DFT results

With r2SCAN meta-GGA, we obtain for one impact of a neutral 25 eV Ar atom on silicon (100) (clean p(2×2) buckled-dimer starting surface, added fluorine coverage 8.5 nm⁻²) (at the instant of maximum force on the projectile, normal incidence onto a 0 K slab, aimed 0.1 Å from the highest Si, flight line 0.78 Å from F (1.4 Å above the top) and 0.10 Å from Si (at the top)) (remark: not checked against measurements; one trajectory, not a mean) a PE vs. resting slab + distant projectile of 7.52 eV.
With RPBE on r2SCAN geometries, we obtain for one impact of a neutral 15 eV Ar atom on free-standing SLG (incident along the normal, aimed at a point 0.1 Å from the highest C atom, on a line that passes 0.10 Å from C at the top and 1.36 Å from C at the top, slab at 0 K, at the moment of the greatest force on the projectile) (remark: not checked against measurements; one trajectory, not a mean) a PE vs. resting slab + distant projectile of 8.73 eV.